Relaxed structures from a DFT study of interstitial H in GaP (F-43m)

They can include metastable forms and reference structures, such as a clean host or a free molecule. Learned potentials proposed many of the starting structures, and made any amorphous part.

A periodic cell (Ga108HP108, net moment 1 μB), relaxed in HSE06:
217
Lattice="0 0 16.3558 0 16.3559 0 -16.3559 0 0" pbc="T T T"
Ga 0.001 -0.001 -0.001
Ga -13.628 2.724 0.001
Ga -2.731 2.731 0.008
Ga -5.443 5.443 0.008
Ga -10.903 5.451 0.001
Ga -13.627 8.178 0
Ga -8.176 8.176 -0.001
Ga -16.353 10.903 0.001
Ga -10.902 10.903 0
Ga -5.451 10.903 0.001
Ga -13.628 13.628 0.001
Ga -8.178 13.627 0
Ga -2.724 13.628 0.001
Ga -10.903 16.353 0.001
P -4.088 1.346 1.364
P -14.99 1.359 1.363
P -9.541 1.359 1.364
P -12.265 4.088 1.364
P -6.829 4.087 1.364
H -4.085 4.085 1.366
P -1.346 4.088 1.364
P -14.989 6.816 1.364
P -9.541 6.816 1.363
P -4.087 6.829 1.364
P -12.265 9.541 1.364
P -6.816 9.541 1.363
P -1.359 9.541 1.364
P -14.99 12.266 1.364
P -9.541 12.265 1.364
P -4.088 12.265 1.364
P -12.265 14.99 1.364
P -6.816 14.989 1.364
P -1.359 14.99 1.363
Ga -8.176 -0.001 2.728
Ga -16.348 2.721 2.73
Ga -10.903 2.724 2.727
Ga -5.444 2.731 2.72
Ga -2.731 5.444 2.72
Ga -13.628 5.451 2.727
Ga -8.183 5.454 2.73
Ga -10.903 8.178 2.727
Ga -5.454 8.183 2.73
Ga 0.001 8.176 2.728
Ga -13.628 10.903 2.727
Ga -8.178 10.903 2.727
Ga -2.724 10.903 2.727
Ga -16.353 13.627 2.727
Ga -10.902 13.628 2.727
Ga -5.451 13.628 2.727
Ga -2.721 16.348 2.73
Ga -13.627 16.353 2.727
P -12.265 1.361 4.09
P -6.812 1.363 4.089
P -1.361 1.361 4.09
P -14.99 4.088 4.092
P -9.541 4.087 4.092
P -4.088 4.088 4.105
P -12.265 6.814 4.09
P -6.814 6.814 4.09
P -1.363 6.812 4.089
P -14.991 9.54 4.09
P -9.54 9.54 4.09
P -4.087 9.542 4.092
P -12.265 12.265 4.09
P -6.814 12.265 4.09
P -1.361 12.265 4.09
P -14.991 14.991 4.09
P -9.539 14.991 4.09
P -4.088 14.99 4.092
Ga -5.452 -0.001 5.452
Ga -13.627 2.724 5.454
Ga -8.176 2.723 5.452
Ga -2.721 2.721 5.459
Ga -10.903 5.451 5.454
Ga -5.454 5.454 5.46
Ga 0.001 5.452 5.452
Ga -13.628 8.177 5.453
Ga -8.177 8.177 5.453
Ga -2.723 8.176 5.452
Ga -16.354 10.902 5.453
Ga -10.903 10.903 5.453
Ga -5.451 10.903 5.454
Ga -13.628 13.628 5.453
Ga -8.177 13.629 5.453
Ga -2.724 13.627 5.454
Ga -16.354 16.354 5.453
Ga -10.902 16.354 5.453
P -14.991 1.361 6.816
P -9.539 1.361 6.816
P -4.088 1.359 6.818
P -12.265 4.088 6.817
P -6.816 4.087 6.818
P -1.359 4.088 6.818
P -14.991 6.814 6.816
P -9.54 6.814 6.816
P -4.087 6.816 6.818
P -12.265 9.54 6.816
P -6.814 9.54 6.816
P -1.361 9.54 6.816
P -14.991 12.265 6.816
P -9.54 12.266 6.816
P -4.087 12.266 6.817
P -12.265 14.991 6.816
P -6.814 14.991 6.816
P -1.361 14.991 6.816
Ga -16.353 2.724 8.18
Ga -10.902 2.724 8.179
Ga -5.451 2.724 8.179
Ga -13.628 5.451 8.179
Ga -8.178 5.451 8.18
Ga -2.724 5.451 8.179
Ga -16.354 8.177 8.179
Ga -10.903 8.177 8.179
Ga -5.451 8.178 8.18
Ga -13.628 10.903 8.179
Ga -8.177 10.903 8.179
Ga -2.724 10.903 8.179
Ga -16.354 13.628 8.179
Ga -10.902 13.628 8.179
Ga -5.451 13.628 8.179
Ga -13.628 16.354 8.179
Ga -8.177 16.354 8.179
Ga -2.724 16.353 8.18
P -12.265 1.361 9.542
P -6.814 1.361 9.542
P -1.361 1.361 9.542
P -14.99 4.088 9.542
P -9.541 4.088 9.542
P -4.088 4.088 9.542
P -12.265 6.814 9.542
P -6.814 6.814 9.542
P -1.361 6.814 9.542
P -14.991 9.54 9.542
P -9.54 9.54 9.542
P -4.088 9.541 9.542
P -12.265 12.266 9.542
P -6.814 12.265 9.542
P -1.361 12.265 9.542
P -14.991 14.991 9.542
P -9.54 14.991 9.542
P -4.087 14.99 9.542
Ga -13.628 2.724 10.905
Ga -8.178 2.724 10.904
Ga -2.724 2.724 10.904
Ga -16.353 5.451 10.904
Ga -10.902 5.451 10.905
Ga -5.451 5.451 10.904
Ga -13.628 8.177 10.904
Ga -8.177 8.177 10.905
Ga -2.724 8.178 10.904
Ga -16.354 10.903 10.904
Ga -10.902 10.903 10.905
Ga -5.451 10.903 10.905
Ga -13.628 13.628 10.905
Ga -8.177 13.628 10.904
Ga -2.724 13.628 10.905
Ga -16.354 16.354 10.905
Ga -10.903 16.354 10.904
Ga -5.451 16.353 10.904
P -14.991 1.361 12.268
P -9.54 1.361 12.267
P -4.087 1.359 12.266
P -12.265 4.088 12.266
P -6.816 4.088 12.266
P -1.359 4.087 12.266
P -14.991 6.814 12.267
P -9.539 6.814 12.268
P -4.088 6.816 12.266
P -12.265 9.54 12.267
P -6.814 9.54 12.268
P -1.361 9.54 12.267
P -14.991 12.266 12.267
P -9.54 12.265 12.267
P -4.087 12.265 12.266
P -12.265 14.991 12.267
P -6.814 14.991 12.267
P -1.361 14.991 12.268
Ga -2.723 -0.001 13.631
Ga -10.903 2.724 13.629
Ga -5.454 2.721 13.624
Ga 0.001 2.723 13.631
Ga -13.627 5.451 13.629
Ga -8.176 5.452 13.631
Ga -2.721 5.454 13.624
Ga -16.354 8.177 13.63
Ga -10.902 8.177 13.63
Ga -5.452 8.176 13.631
Ga -13.628 10.903 13.63
Ga -8.177 10.902 13.63
Ga -2.724 10.903 13.629
Ga -16.354 13.629 13.63
Ga -10.903 13.628 13.63
Ga -5.451 13.627 13.629
Ga -13.628 16.354 13.63
Ga -8.177 16.354 13.63
P -12.265 1.361 14.993
P -6.814 1.361 14.993
P -1.363 1.363 14.995
P -14.989 4.087 14.991
P -9.541 4.088 14.991
P -4.087 4.087 14.978
P -12.265 6.814 14.993
P -6.812 6.812 14.995
P -1.361 6.814 14.993
P -14.991 9.54 14.993
P -9.539 9.54 14.993
P -4.088 9.541 14.991
P -12.265 12.265 14.993
P -6.814 12.266 14.993
P -1.361 12.265 14.993
P -14.991 14.991 14.993
P -9.54 14.991 14.993
P -4.087 14.989 14.991
Ga -8.183 2.721 16.353
Ga -16.347 5.454 16.353
Ga -2.721 8.183 16.353
Ga -5.454 16.348 16.353

A periodic cell (Ga108HP108, charge -1), relaxed in HSE06:
217
Lattice="0 0 16.3558 0 16.3559 0 -16.3559 0 0" pbc="T T T"
Ga -13.638 2.717 0.012
Ga -10.902 5.453 -0.001
Ga -5.462 10.891 0.005
Ga -0.002 10.915 0.001
Ga -5.441 16.353 0.002
Ga -0.144 16.196 0.159
P -15.007 1.351 1.334
P -14.969 12.269 1.35
P -9.538 1.365 1.36
P -4.091 1.39 1.351
P -12.261 4.094 1.358
P -6.818 4.097 1.359
P -1.358 4.088 1.358
P -14.99 6.817 1.36
P -9.542 6.815 1.359
P -4.086 6.818 1.36
P -12.261 9.539 1.359
P -6.827 9.529 1.36
P -1.363 9.545 1.362
P -4.113 12.241 1.359
P -9.538 12.27 1.36
P -12.269 14.998 1.357
P -6.81 14.992 1.363
P -1.643 14.718 1.637
H -2.561 13.829 2.526
Ga -13.634 0.028 2.705
Ga -8.173 0.003 2.723
Ga -16.327 2.724 2.706
Ga -10.902 2.732 2.722
Ga -5.455 2.734 2.721
Ga -13.623 5.454 2.722
Ga -8.179 5.456 2.723
Ga -2.719 5.451 2.719
Ga -16.353 8.183 2.722
Ga -10.901 8.178 2.723
Ga -5.452 8.179 2.724
Ga -13.624 10.903 2.719
Ga -8.177 10.904 2.724
Ga -2.726 10.915 2.728
Ga -10.906 13.637 2.718
Ga -5.439 13.628 2.727
Ga -2.771 0.058 2.773
Ga -16.306 13.585 2.77
P -12.261 1.368 4.085
P -6.814 1.367 4.09
P -1.35 1.391 4.09
P -14.987 4.095 4.085
P -9.539 4.093 4.087
P -4.087 4.093 4.086
P -12.262 6.817 4.087
P -6.815 6.815 4.088
P -1.361 6.818 4.086
P -14.988 9.541 4.089
P -9.541 9.542 4.087
P -4.089 9.538 4.087
P -1.355 12.237 4.118
P -12.264 12.27 4.085
P -6.818 12.267 4.088
P -14.969 15.005 4.086
P -9.538 14.995 4.085
P -4.113 14.996 4.114
Ga -10.902 0.004 5.447
Ga -0.002 -0.001 5.44
Ga -13.627 2.728 5.445
Ga -8.177 2.728 5.448
Ga -16.352 5.454 5.447
Ga -10.902 5.453 5.45
Ga -5.45 5.452 5.45
Ga -13.627 8.178 5.448
Ga -8.177 8.18 5.45
Ga -10.904 10.906 5.449
Ga -5.45 10.906 5.449
Ga -2.726 13.627 5.44
Ga -2.721 2.735 5.454
Ga -2.725 8.179 5.451
Ga -0.002 10.89 5.466
Ga -13.624 13.636 5.452
Ga -8.177 13.631 5.451
Ga -5.462 16.351 5.464
P -14.992 1.364 6.808
P -9.54 1.366 6.814
P -4.09 1.369 6.814
P -12.265 4.091 6.813
P -6.814 4.09 6.814
P -1.36 4.097 6.817
P -14.99 6.816 6.814
P -9.54 6.816 6.814
P -4.088 6.815 6.814
P -12.265 9.542 6.813
P -6.814 9.542 6.813
P -1.362 9.528 6.827
P -14.988 12.267 6.814
P -9.541 12.268 6.814
P -4.089 12.268 6.817
P -12.261 14.996 6.816
P -6.827 14.996 6.826
P -1.363 14.993 6.81
Ga -13.629 0.003 8.175
Ga -8.181 0.003 8.182
Ga -2.723 0.004 8.172
Ga -16.353 2.726 8.175
Ga -10.904 2.727 8.176
Ga -5.448 2.729 8.177
Ga -13.628 5.452 8.176
Ga -8.176 5.453 8.176
Ga -2.724 5.456 8.178
Ga -16.353 8.172 8.183
Ga -10.903 8.179 8.176
Ga -5.451 8.179 8.176
Ga -13.627 10.907 8.177
Ga -8.176 10.905 8.176
Ga -2.726 10.905 8.176
Ga -16.353 13.633 8.173
Ga -10.901 13.632 8.177
Ga -5.452 13.631 8.177
P -12.266 1.365 9.54
P -6.813 1.366 9.539
P -1.36 1.365 9.538
P -14.99 4.09 9.54
P -9.539 4.09 9.539
P -4.087 4.093 9.539
P -12.265 6.816 9.539
P -6.814 6.816 9.539
P -1.36 6.813 9.542
P -14.99 9.542 9.539
P -9.54 9.542 9.539
P -4.088 9.541 9.54
P -12.262 12.268 9.538
P -6.815 12.267 9.54
P -1.361 12.27 9.537
P -14.99 14.995 9.538
P -9.542 14.996 9.54
P -4.086 14.995 9.537
Ga -16.352 0.003 10.906
Ga -10.902 0 10.902
Ga -5.447 0.003 10.902
Ga -13.632 2.723 10.907
Ga -8.176 2.727 10.904
Ga -2.721 2.732 10.902
Ga -10.904 5.452 10.903
Ga -5.449 5.453 10.902
Ga 0.001 5.451 10.905
Ga -13.628 8.179 10.903
Ga -8.176 8.179 10.902
Ga -2.723 8.177 10.9
Ga -16.352 10.908 10.901
Ga -10.902 10.906 10.902
Ga -5.45 10.906 10.903
Ga -13.623 13.634 10.901
Ga -8.179 13.632 10.899
Ga -2.719 13.636 10.905
P -14.991 1.364 12.271
P -9.54 1.366 12.265
P -4.084 1.367 12.262
P -12.266 4.09 12.266
P -6.812 4.09 12.265
P -1.357 4.091 12.264
P -14.99 6.815 12.266
P -9.539 6.816 12.265
P -4.087 6.816 12.262
P -12.265 9.542 12.265
P -6.814 9.542 12.265
P -1.36 9.538 12.259
P -14.987 12.27 12.26
P -9.539 12.268 12.262
P -4.087 12.269 12.262
P -12.261 14.998 12.261
P -6.818 14.996 12.258
P -1.358 14.997 12.267
Ga -8.175 0.003 13.629
Ga -2.704 0.026 13.636
Ga -10.907 2.723 13.632
Ga -5.445 2.727 13.628
Ga -0.013 2.711 13.644
Ga -13.632 5.448 13.632
Ga -8.176 5.452 13.628
Ga -2.721 5.453 13.624
Ga -16.353 8.18 13.629
Ga -10.904 8.179 13.628
Ga -5.448 8.178 13.626
Ga -13.627 10.91 13.627
Ga -8.177 10.907 13.627
Ga -2.721 10.901 13.621
Ga -16.327 13.65 13.632
Ga -10.902 13.633 13.623
Ga -5.455 13.634 13.621
Ga -13.638 16.343 13.638
P -1.331 1.342 15.014
P -12.27 1.364 14.991
P -6.808 1.363 14.992
P -14.991 4.085 14.991
P -9.54 4.09 14.99
P -4.084 4.093 14.988
P -12.266 6.815 14.99
P -6.813 6.816 14.989
P -1.36 6.817 14.99
P -14.992 9.547 14.991
P -9.54 9.542 14.989
P -4.09 9.541 14.986
P -12.261 12.27 14.987
P -6.814 12.265 14.988
P -1.35 12.266 14.964
P -15.007 15.021 15.004
P -9.538 14.995 14.99
P -4.091 15.004 14.966
Ga -2.704 2.719 16.329
Ga -13.634 13.65 16.327
Ga -2.771 13.583 16.297
Ga -10.906 0.003 16.352
Ga -8.175 2.726 16.352
Ga -16.352 5.449 16.352
Ga -5.447 5.453 16.352
Ga -13.629 8.181 16.352
Ga -8.181 8.174 16.352
Ga -2.723 8.183 16.351
Ga -10.902 10.908 16.351
Ga -8.173 13.633 16.352
